First-principles data

formula & symmetry & method & remark & result \\
\hline
hexagonal barium manganese oxide (BaMn₄O₇) & P6₃/m, #176 & SevenNet-0 (machine-learned potential) & not the ground state & shear modulus (Hill average) 28.71 GPa; Young's modulus (Hill average) 77.82 GPa; elastic constant C11 136.8 GPa; elastic constant C12 85.52 GPa; elastic constant C13 60.76 GPa; elastic constant C33 125.3 GPa \\
FeAl4 & I4/m & PET-OMat-S (machine-learned potential) & - & shear modulus (Hill average) 46.05 GPa; Young's modulus (Hill average) 122.1 GPa; elastic constant C11 184.8 GPa; elastic constant C12 73.83 GPa; elastic constant C13 92.56 GPa; elastic constant C33 165.2 GPa \\
triclinic SnCaSrGeSe₄ & P1, #1 & PET-OMAD-S (machine-learned potential) & - & shear modulus (Hill average) 23.76 GPa; Young's modulus (Hill average) 59.00 GPa; highest zone-centre vibration of the computed cell 208.2 cm⁻¹; energy relative to the P2/m order -15.04 meV/atom; Poisson's ratio (Hill average) 0.242; longitudinal speed of sound in a polycrystal 3.763 km/s \\
cubic iron titanium sulfide (FeTi₂S₄) & Fd3̄m, #227 & SevenNet-l3i5 (machine-learned potential) & not the ground state & shear modulus (Hill average) 14.11 GPa; Young's modulus (Hill average) 40.42 GPa; elastic constant C11 115.3 GPa; elastic constant C12 91.12 GPa; elastic constant C44 15.66 GPa; Poisson's ratio (Hill average) 0.432 \\